DFT results

| compound | case | method | remark | result |
|---|---|---|---|---|
| amorphous In-Ga-O with In:Ga = 1:5 | Ga atom (with a share of the trapped electrons; neighbours O at 1.93, 1.98, 2.03 and 2.31 Å; nearest metal In at 2.86 Å; 1.43 Å from the defect) at an O vacancy (charge 0; the missing O was bonded to 1 In and 2 Ga; nearest metals Ga at 1.4 Å, In at 1.7 Å, Ga at 2.6 Å, Ga at 3.5 Å and Ga at 3.5 Å) | LAK on r2SCAN geometries | such values missed their lab check; a learned potential made the glass; includes a lasting rearrangement of the glass | ⁷¹Ga NMR quadrupolar coupling parameter C_Q -25.2 MHz; quadrupole asymmetry parameter η 0.45 |
| amorphous Ga-Zn oxide (Ga:Zn = 5:1) | Ga atom (bonded to 5 O at 1.86 to 2.04 Å) (the higher in coupling of 2 such), defect-free, quenched sample 8 | r2SCAN meta-GGA | such values missed their lab check; a learned potential made the glass | ⁷¹Ga NMR quadrupolar coupling parameter C_Q 12.2 MHz; quadrupole asymmetry parameter η 0.75 |
| amorphous In-Ga-O with In:Ga = 1:2 | Ga atom (bonded to 4 O; 3.38 Å from the defect) at an O vacancy (charge +2; the missing O was bonded to 1 In and 2 Ga; nearest metals Ga at 2.1 Å, Ga at 2.4 Å, Ga at 2.8 Å, In at 3.2 Å and Ga at 3.4 Å) | HSE06 on r2SCAN geometries | such values missed their lab check; a learned potential made the glass; includes a lasting rearrangement of the glass | ⁷¹Ga NMR quadrupolar coupling parameter C_Q 19.6 MHz |
| amorphous Ga-Zn-O with Ga:Zn = 2:1 | Ga atom (bonded to 4 O; to 5 O without the defect; 3.42 Å from the defect) at an O vacancy (charge +2; the missing O was bonded to 2 Ga and 1 Zn; nearest metals Ga at 2.3 Å, Ga at 2.5 Å, Ga at 2.6 Å, Zn at 3.1 Å and Ga at 3.4 Å) | HSE06 on r2SCAN geometries | such values missed their lab check; a learned potential made the glass | ⁷¹Ga NMR quadrupolar coupling parameter C_Q 14.2 MHz |
| amorphous In-Ga-Zn-O (In:Ga:Zn = 1:4:1) | Ga atom (bonded to 4 O at 1.82 to 1.87 Å), defect-free, quenched sample 6 | r2SCAN meta-GGA | such values missed their lab check; a learned potential made the glass | ⁷¹Ga NMR quadrupolar coupling parameter C_Q 16.2 MHz; quadrupole asymmetry parameter η 0.88 |
| amorphous In-Ga-Zn-O (In:Ga:Zn = 2:3:1) | Ga atom (neighbours O at 1.84, 1.84 and 1.85 Å; H at 1.62 Å; nearest metal Ga at 3.11 Å; 1.62 Å from the defect) at an O vacancy holding one H (charge +1; as H on metal; the missing O was bonded to 1 In and 2 Ga; nearest metals Ga at 1.8 Å, In at 2.2 Å, Ga at 2.5 Å, Ga at 3.4 Å and Ga at 3.8 Å) | r2SCAN meta-GGA | such values missed their lab check; a learned potential made the glass | ⁷¹Ga NMR quadrupolar coupling parameter C_Q 8.5 MHz; quadrupole asymmetry parameter η 0.47 |
| amorphous Ga-Zn oxide (Ga:Zn = 1:1) | Ga atom (bonded to 4 O; 3.91 Å from the defect) at interstitial H (charge -1; as H on metal; nearest metals Zn at 1.6 Å, Zn at 1.8 Å, Ga at 3.1 Å, Ga at 3.1 Å and Zn at 3.3 Å) | HSE06 on r2SCAN geometries | such values missed their lab check; a learned potential made the glass; usually not the lowest form at this charge; the sign means little, as η is near 1 | ⁷¹Ga NMR quadrupolar coupling parameter C_Q 14.2 MHz |
| am-Ga₂O₃ | Ga atom (bonded to 4 O at 1.79 to 1.88 Å), defect-free, quenched sample 8 | HSE06 on r2SCAN geometries | such values missed their lab check; a learned potential made the glass; the sign means little, as η is near 1 | ⁷¹Ga NMR quadrupolar coupling parameter C_Q -13.0 MHz |